DFT results

L10 MnPd, uniaxial strain ε = +3% along [001]
functional: rSCAN
total magnetic moment per atom: 0.00 μB/atom